Calculated properties

formula  case  theory  remark  result
amorphous InGaZnO4 of low density (5.24 g/cm³)  O atom (bonded to 1 Ga and 2 Zn at 1.82 to 1.96 Å), defect-free, quenched sample 3  r2SCAN with semicore states  such values missed their lab check; a learned potential made the glass  C_Q(¹⁷O) 4.52 MHz
amorphous 2:2:1 indium-gallium-zinc oxide  O atom (bonded to 3 In and 1 Zn; 2.64 Å from the defect) at interstitial H (charge -1; as H on metal; nearest metals In at 1.8 Å, In at 2.0 Å, Ga at 2.8 Å, In at 3.1 Å and Zn at 3.2 Å)  r²SCAN  such values missed their lab check; a learned potential made the glass; usually not the lowest form at this charge  C_Q(¹⁷O) 2.43 MHz; electric field gradient asymmetry parameter 0.88
amorphous In-Ga-Zn oxide (In:Ga:Zn = 4:2:3)  O atom (bonded to 3 In and 1 Zn; 3.35 Å from the defect) at an O vacancy holding one H (charge +1; as H on metal; the missing O was bonded to 1 In, 1 Ga and 2 Zn; nearest metals Zn at 1.8 Å, Zn at 2.1 Å, In at 2.5 Å, Ga at 2.9 Å and Zn at 3.4 Å)  r²SCAN  such values missed their lab check; a learned potential made the glass; the sign means little, as η is near 1  C_Q(¹⁷O) 2.21 MHz; electric field gradient asymmetry parameter 0.92
amorphous 3:1:2 indium-gallium-zinc oxide  O atom (neighbours Ga at 1.88 Å (which has 5 O), Zn at 2.08 Å (5 O), In at 2.09 Å (5 O), Zn at 2.19 Å (5 O); 3.2 Å from the defect) at an O vacancy holding one H (charge +1; as H on metal; the missing O was bonded to 3 In; nearest metals In at 2.1 Å, In at 2.2 Å, In at 2.6 Å, Zn at 3.3 Å and Zn at 3.5 Å)  r²SCAN  such values missed their lab check; a learned potential made the glass  C_Q(¹⁷O) 3.51 MHz; electric field gradient asymmetry parameter 0.77
amorphous 10:1:1 indium-gallium-zinc oxide  O atom (bonded to 3 In and 1 Zn at 1.91 to 2.22 Å), defect-free, quenched sample 3  r²SCAN  such values missed their lab check; a learned potential made the glass  C_Q(¹⁷O) 1.79 MHz; electric field gradient asymmetry parameter 0.36
amorphous In-Ga-Zn oxide (In:Ga:Zn = 4:1:1)  O atom (bonded to 3 In and 1 Zn at 1.97 to 2.28 Å), defect-free, quenched sample 4  r2SCAN with semicore states  such values missed their lab check; a learned potential made the glass  C_Q(¹⁷O) 1.45 MHz
amorphous In-Ga-Zn oxide (In:Ga:Zn = 3:1:1)  O atom (bonded to 3 In and 1 Zn; 3.40 Å from the defect) at interstitial H (charge +1; as a hydroxyl; nearest metals In at 2.6 Å, In at 2.6 Å, In at 3.0 Å, Ga at 3.2 Å and In at 3.8 Å)  r²SCAN  such values missed their lab check; a learned potential made the glass  C_Q(¹⁷O) 3.59 MHz; electric field gradient asymmetry parameter 0.47
amorphous 2:1:1 indium-gallium-zinc oxide  O atom (bonded to 2 In and 2 Zn; 2.94 Å from the defect) at an O vacancy (charge 0; the missing O was bonded to 4 In; nearest metals In at 1.9 Å, In at 2.2 Å, In at 2.6 Å, In at 2.7 Å and Zn at 3.2 Å)  HSE06 on r2SCAN geometries  such values missed their lab check; a learned potential made the glass  C_Q(¹⁷O) 3.20 MHz
amorphous-phase In2O3  O atom (bonded to 4 In; 2.83 Å from the defect) at an O vacancy (charge +2; the missing O was bonded to 4 In; nearest metals In at 2.1 Å, In at 2.2 Å, In at 2.9 Å, In at 3.0 Å and In at 3.9 Å)  r²SCAN  such values missed their lab check; a learned potential made the glass  C_Q(¹⁷O) -2.59 MHz; electric field gradient asymmetry parameter 0.32
amorphous InZnO_x (In/Zn = 2/1)  O atom (bonded to 1 In and 2 Zn; 3.52 Å from the defect) at an O vacancy holding one H (charge +1; as H on metal; the missing O was bonded to 2 In and 2 Zn; nearest metals In at 2.1 Å, Zn at 2.2 Å, Zn at 2.6 Å, In at 2.6 Å and Zn at 3.3 Å)  r²SCAN  such values missed their lab check; a learned potential made the glass  C_Q(¹⁷O) 4.78 MHz; electric field gradient asymmetry parameter 0.47
amorphous In-Ga-Zn oxide (In:Ga:Zn = 1:3:2)  O atom (bonded to 2 Ga and 1 Zn; to 1 Ga and 2 Zn without the defect; 2.02 Å from the defect) at an O vacancy (charge 0; the missing O was bonded to 3 Ga; nearest metals Ga at 1.4 Å, Ga at 1.7 Å, Ga at 1.9 Å, Zn at 3.5 Å and Zn at 3.5 Å)  LAK on r2SCAN geometries  such values missed their lab check; a learned potential made the glass  C_Q(¹⁷O) 5.70 MHz
amorphous In-Ga-Zn oxide (In:Ga:Zn = 1:2:1)  O atom (bonded to 1 In, 1 Ga and 2 Zn at 1.89 to 2.15 Å), defect-free, quenched sample 2  HSE06 on r2SCAN geometries  such values missed their lab check; a learned potential made the glass  C_Q(¹⁷O) -3.31 MHz